Computed values

DFT (r2SCAN) gives Ba₄N₁₂Te in R-3, No. 148 a reflectivity (450 nm) of 13 %, a reflectivity (550 nm) of 23 %, a reflectivity (633 nm) of 29 % and a reflectivity (650 nm) of 29 %.

DFT (r2SCAN) gives Au₂PdSn in I-4m2, No. 119 a gold 5d occupation number per atom of 9.7, an occupied Au 5d band center relative to the Fermi level of -4.75 eV, a palladium 4d occupation number per atom of 9.4, an occupied Pd 4d band center relative to the Fermi level of -2.67 eV, a tin 5s occupation number per atom of 1.6 and an occupied Sn 5s band center relative to the Fermi level of -7.60 eV.

r²SCAN+rVV10 gives AgBr₆LaLi₂ in R3, No. 146 a calculated energy gap of 3.58 eV.

DFT (r2SCAN) gives AgAuIn in I4mm a real permittivity ε′ at 633 nm of -17 and an imaginary permittivity ε″ at 633 nm of 10.

r²SCAN+rVV10 gives Cl₂I₂STl₆ in C2/m, No. 12 an absolute value of eQV_zz/h at the iodine nucleus of 132 MHz, a frequency of the uppermost I NQR line of 35.6 MHz, an EFG tensor eigenvalue Vzz for Cl of -2.50 ×10²¹ V/m², an EFG asymmetry parameter η at the Cl site of 0.26, an absolute value of eQV_zz/h at the chlorine nucleus of 4.95 MHz and a frequency of the uppermost Cl NQR line of 2.50 MHz.

DFT (r2SCAN) gives Ga₁₂La₄Rh in Im-3m, No. 229 a reflectivity (450 nm) of 63 %, a reflectivity (550 nm) of 67 %, a reflectivity (633 nm) of 64 % and a reflectivity (650 nm) of 63 %.

r²SCAN+rVV10 predicts that InCr2Te4 in Fd-3m has an In 5s PDOS at EF (states/eV/In atom) of 0.099, an In 5p PDOS at EF (states/eV/In atom) of 0.18, a Cr 3d PDOS at EF (states/eV/Cr atom) of 0.48, a Te 5s PDOS at EF (states/eV/Te atom) of 0.033 and a Te 5p PDOS at EF (states/eV/Te atom) of 0.18.

r²SCAN shifted to the HSE06 gap gives F₅LiTc in C2/c, No. 15 a direct absorption onset at α = 1 μm⁻¹ of 4.43 eV, a calculated onset energy in excess of the band gap Eg of 0.80 eV, a direct absorption onset at α = 10 μm⁻¹ of 4.49 eV, a coefficient of direct absorption for 589 nm light of 0.00 per μm and an ideal solar cell efficiency for a 0.5 μm thick absorber with direct absorption only of 0.0 %.

DFT (r2SCAN) gives InIrRhTi in F-43m, No. 216 a Ti atomic magnetic moment μ(Ti) of 0.14 μB, a Rh atomic magnetic moment μ(Rh) of 0.46 μB and an Ir atomic magnetic moment μ(Ir) of 0.23 μB.

DFT (r2SCAN) predicts that Sc4PtGa12 in Im-3m has an intraband plasma frequency of 3.35 eV, an RMS Fermi velocity of 5.92 ×10⁵ m/s and a product of electrical resistivity ρ and carrier mean free path λ of 28.1 ×10⁻¹⁶ Ω m².

DFT (r2SCAN) gives Ga₂Ge₂La₃ in C2/m, No. 12 an EFG tensor eigenvalue Vzz for Ga of -1.37 ×10²¹ V/m², an EFG asymmetry parameter η at the Ga site of 0.36, an absolute value of eQV_zz/h at the gallium nucleus of 5.65 MHz, a frequency of the uppermost Ga NQR line of 2.89 MHz, an EFG tensor eigenvalue Vzz for Ge of 3.43 ×10²¹ V/m² and an EFG asymmetry parameter η at the Ge site of 0.99.

DFT (r2SCAN) gives potassium octafluororhenate(VI) in Pnma, No. 62 an average Bader volume of K of 18.9 Å3, an average Bader volume of Re of 8.4 Å3 and an average Bader volume of F of 13.7 Å3.

DFT (r2SCAN) predicts that BaEuAg2Se2F2 in P4mm has a Fermi-level density of states of 0.15 per eV per atom.

DFT (r2SCAN) gives ZrRuAs in P-62m an intraband plasma frequency of 2.75 eV, an RMS Fermi velocity of 2.31 ×10⁵ m/s, a product of electrical resistivity ρ and carrier mean free path λ of 16.6 ×10⁻¹⁶ Ω m², a smallest principal plasma frequency of 1.77 eV, a maximum Drude plasma frequency of 4.05 eV and a ρλ product along the best axis of 7.91 ×10⁻¹⁶ Ω m².

r²SCAN+rVV10 gives CdHO in C2/m, No. 12 an avg. Bader charge (Cd) of 0.68 e, an avg. Bader charge (O) of -1.24 e and an avg. Bader charge (H) of 0.55 e.

r²SCAN+rVV10 gives AuBi₆Pd in R-3, No. 148 an intraband plasma frequency of 5.32 eV, an RMS Fermi velocity of 8.11 ×10⁵ m/s, a product of electrical resistivity ρ and carrier mean free path λ of 15.1 ×10⁻¹⁶ Ω m², a smallest principal plasma frequency of 5.21 eV, a maximum Drude plasma frequency of 5.53 eV and a ρλ product along the best axis of 14.6 ×10⁻¹⁶ Ω m².

DFT (r2SCAN) predicts that Al₄AuGdGe₂ in R-3m, No. 166 has an avg. Bader charge (Gd) of 1.55 e, an avg. Bader charge (Au) of -4.11 e, an avg. Bader charge (Al) of 1.84 e and an avg. Bader charge (Ge) of -2.41 e.

DFT (r2SCAN) predicts that NiAs-type CoSb in P63/mmc has a real permittivity ε′ at 633 nm of -3.0 and an imaginary permittivity ε″ at 633 nm of 15.

r²SCAN+U+rVV10 gives FMoO in P3m1, No. 156 an average Bader volume of Mo of 13.8 Å3, an average Bader volume of O of 12.8 Å3 and an average Bader volume of F of 11.5 Å3.

DFT (r2SCAN) gives Sr2Pt6GaGe in C2/m an EFG tensor eigenvalue Vzz for Sr of -1.09 ×10²¹ V/m², an EFG asymmetry parameter η at the Sr site of 0.75, an absolute value of eQV_zz/h at the strontium nucleus of 8.01 MHz, a frequency of the uppermost Sr NQR line of 1.27 MHz, an EFG tensor eigenvalue Vzz for Ga of -11.5 ×10²¹ V/m² and an EFG asymmetry parameter η at the Ga site of 0.17.

DFT (r2SCAN) gives BaCo₂N₂ in I4/mcm, No. 140 an avg. Bader charge (Ba) of 1.37 e, an avg. Bader charge (Co) of 0.58 e and an avg. Bader charge (N) of -1.26 e.

DFT (r2SCAN) gives AlPtSr₂ in Amm2, No. 38 an avg. Bader charge (Sr) of 1.29 e, an avg. Bader charge (Pt) of -2.74 e and an avg. Bader charge (Al) of 0.17 e.

r²SCAN+rVV10 predicts that Sn-119 Mossbauer data on Bi₃In₂Sn₂ in Cmmm, No. 65 has a Sn isomer shift δ (vs. CaSnO₃ or SnO₂) of 2.70 mm/s, an electric quadrupole splitting at the tin nucleus of 0.26 mm/s, an EFG tensor eigenvalue Vzz for Sn of -3.14 ×10²¹ V/m² and an EFG asymmetry parameter η at the Sn site of 0.29.

DFT (r2SCAN) predicts that AgMg₃Pd₄ in R-3m, No. 166 has an interband part of Im ε(ω) at a photon energy of 3 eV of 7.0 and an interband part of Im ε(ω) at a photon energy of 5 eV of 4.0.